Within r²SCAN, Ga2Pt3Mg3 (P6_3/mcm) is found to have a L* (CIELAB colour) of 87, an a* (CIELAB colour) of 4, a b* coordinate in CIELAB colour space of 7 and a C* (CIELAB color) of 8. Within r²SCAN, TaYN2 (P6_3/mmc) is found to have a L* (CIELAB colour) of 74, an a* (CIELAB colour) of 2, a b* coordinate in CIELAB colour space of -5 and a C* (CIELAB color) of 6. Pd4AgAu (Cmmm) was studied in r²SCAN, where its L* (CIELAB colour) equals 83, its a* (CIELAB colour) equals 0.00, its b* coordinate in CIELAB colour space equals 6 and its C* (CIELAB color) equals 6. Zn3CaBa (Cmcm) was studied in r²SCAN, where its L* (CIELAB colour) equals 87, its a* (CIELAB colour) equals -1, its b* coordinate in CIELAB colour space equals 8 and its C* (CIELAB color) equals 8.